At the LDA level, Sn on the Bi site in RbGaBiH (#156) (1 in 9) shows a calculated E_gap (HOMO-LUMO) of 0.000 eV.

At the HSE06 level, a neutral As vacancy (site 5 of 8) in In5Ga3As8 (Pm) (32-atom cell) shows a calculated E_gap (HOMO-LUMO) of 0.000 eV.

According to HSE06, a neutral Sb antisite on the Al site (next to 1 As and 3 Sb) in InAl3As2Sb2 (#160) (32-atom cell) has a calculated E_gap (HOMO-LUMO) of 0.000 eV.

At the PBEsol level, Se on the N site in AgCNS (#58) (12.5% Se) shows a calculated E_gap (HOMO-LUMO) of 0.610 eV.

At the HSE06 level, Cd on the Cu site in Sr3Cu2Zn2Sb4 (#164) (1 in 8) shows a calculated E_gap (HOMO-LUMO) of 0.000 eV.

At the PBEsol level, Ta substituting for Cu in delafossite CuAlO2 (R-3m) (25% Ta) (remark: doubtful: the moment doesn't fit the electron count, so bands are partly filled on this k-mesh) shows a calculated E_gap (HOMO-LUMO) of 0.000 eV.

At the HSE06 level, a neutral S vacancy defect in kononovite (NaMgSO4F) (32-atom cell) shows a calculated E_gap (HOMO-LUMO) of 3.221 eV, a total magnetization of the cell of 6 μ_B and a largest local magnetic moment (spin contribution) of 1.305 μ_B.

At the LDA level, Ag on the Mo site in hexagonal molybdenum ditelluride (1 in 8) (remark: doubtful: the moment doesn't fit the electron count, so bands are partly filled on this k-mesh) shows a calculated E_gap (HOMO-LUMO) of 0.000 eV.

According to HSE12s, a neutral Nb vacancy defect in AlNbO4 (aluminum niobate) (#15) (24-atom cell) has a calculated E_gap (HOMO-LUMO) of 1.087 eV, a total magnetization of the cell of 5 μ_B and a largest local magnetic moment (spin contribution) of 0.900 μ_B.

According to HSE06, Mg substituting for Ag in BaAgBi (P4/nmm) (1 in 8) has a calculated E_gap (HOMO-LUMO) of 0.000 eV.

According to r2SCAN+rVV10, a neutral Pb antisite on the S site (next to 3 Bi and 3 Pb) in Pb2Bi2S3Po2 (#164) (36-atom cell) has a calculated E_gap (HOMO-LUMO) of 0.000 eV.

At the vdW-DF-C09 level, In2Ga3As5 (#8) shows a calculated E_gap (HOMO-LUMO) of 0.021 eV.

According to DD-PBE0, a neutral Sb antisite on the In site (next to 2 P and 2 Sb) in In5AlP4Sb2 (#25) (24-atom cell) (remark: doubtful: the step to a band edge, which was taken from another method's bands, may not hold here) has a calculated E_gap (HOMO-LUMO) of 0.137 eV.

According to HISS, Bi substituting for Rh in ZnRhF6 (R-3) (1 in 4) has a calculated E_gap (HOMO-LUMO) of 0.892 eV, a total magnetization of the cell of 4 μ_B and a largest local magnetic moment (spin contribution) of 0.719 μ_B.

At the DD-r2SCANH level, P on the O site (site 3 of 4) in Be2La2O5 (#15) (1 in 20) shows a calculated E_gap (HOMO-LUMO) of 2.713 eV, a total magnetization of the cell of 1 μ_B and a largest local magnetic moment (spin contribution) of 0.375 μ_B.

According to vdW-DF2, Sn on the Ge site in Zn2GeO4 (zinc germanate) (#141) (1 in 4) has a calculated E_gap (HOMO-LUMO) of 0.703 eV.